| Compound | Symmetry | Case | Theory | Volume [Å³/atom] |
|---|---|---|---|---|
| Hg5ZnS2Te4 | P3m1 | - | GGA-PBEsol | 30.3 |
| La2SiO5 (lanthanum oxyorthosilicate) | C2/c | ε_biax = +3% in the (001) plane | GGA-PBEsol | 16.6 |